Calculated properties

Within DD-PBE0 on HSE06 geometries, Co at the Hf position (CoHf) in zircon-type HfSiO4 (charge -1, spin 2, about C2v symmetry, nucleus: Co with 6 O at 2.03 to 2.12 Å, part of the defect and with the most spin) (remark: transition-metal guests' couplings missed their lab check; the orbital term is left out, and may be large) is found to have a ⁵⁹Co Fermi contact coupling constant of -174 MHz and a ⁵⁹Co dipolar hyperfine term A_dip (A_∥ = A_iso + 2A_dip) of 47.9 MHz.

Within DD-PBE0 on HSE06 geometries, Co at the Al position (CoAl) in α-Al2O3 (space group R-3c, #167) (charge -2, spin 1, about C3 symmetry, nucleus: Co with 6 O at 2.04 to 2.18 Å, part of the defect and with the most spin) (remark: transition-metal guests' couplings missed their lab check; the orbital term is left out, and may be large) is found to have a ⁵⁹Co Fermi contact coupling constant of -189 MHz and a ⁵⁹Co dipolar hyperfine term A_dip (A_∥ = A_iso + 2A_dip) of -4.33 MHz.